Computed values

| formula | space group | case | method | remark | result |
|---|---|---|---|---|---|
| ZnGeAsP | R3m | hole transport | HSE06 + spin-orbit coupling | - | S at carrier concentration 1e+18 cm⁻³ and T = 900 K -56 μV/K; S at carrier concentration 1e+19 cm⁻³ and T = 900 K -11 μV/K; S at carrier concentration 1e+20 cm⁻³ and T = 900 K 178 μV/K; S at carrier concentration 1e+21 cm⁻³ and T = 900 K 83 μV/K |
| Zn3BeO4 | Pmn21 | Al on Be's site | r2SCAN with HSE06 band edges | further charges may be stable | (0/+) CTL above the VBM 3.43 eV |